Calculations on As3 Ga1 In6 P4 [#160] with DFT-HSE06 yield a calculated smallest direct gap of 0.777 eV.

Calculations on Ge1 O10 Si3 Sr2 [#2] (fixed Ca₂Si₃GeO₁₀ cell) with DFT-PBEsol yield a calculated smallest direct gap of 4.535 eV.

With DFT (LDA), we obtain for Hf2 S6 Sn1 [#164] (at 0.5 GPa) a calculated smallest direct gap of 1.436 eV.

With DFT (LDA), we obtain for Nb1 O4 Rb3 [#139] (remark: doubtful: the gap is so narrow that the bands may be crossed or inverted) a calculated smallest direct gap of 0.078 eV.